Calculated properties

We ran r2SCAN+rVV10 on inverse perovskite Ba$_{3}$PbO and found that its magnetization M is 0.00 μB per atom.
We ran GGA-PBEsol on Cr2MnRu3Ge2 (P-4m2) and found that its magnetization M is 0.00 μB per atom.
We ran r²SCAN on Pr$_{2}$Ni$_{3}$As$_{4}$ (P-4m2) (remark: 4f moments left out) and found that its magnetization M is 0.00 μB per atom.
When ThNiSn (F-43m) is calculated with r²SCAN, the magnetization M is 0.00 μB per atom.
When SmTiO$_{3}$Cl (C2/m) is calculated with r²SCAN (remark: 4f moments left out), the magnetization M is 0.00 μB per atom.
When KTlBr$_{2}$ (R-3m) is calculated with r2SCAN+rVV10, the magnetization M is 0.00 μB per atom.
We ran r²SCAN on Sr2ZnGe2OSe4S2 (P-421m) and found that its magnetization M is 0.00 μB per atom.
When WON (P2$_{1}$/c) is calculated with r²SCAN, the magnetization M is 0.00 μB per atom.
We ran r²SCAN on delafossite AuAlO$_{2}$ (R-3m) and found that its magnetization M is 0.00 μB per atom.
When MgPtSi (Pnma) is calculated with r²SCAN, the magnetization M is 0.00 μB per atom.
We ran r²SCAN on Ba₃PbNd₈Pd₄O₂₀ (P1, #1) (remark: 4f moments left out) and found that its magnetization M is 0.00 μB per atom.
When CaScO$_{2}$Cl (C2/m) is calculated with r²SCAN, the magnetization M is 0.00 μB per atom.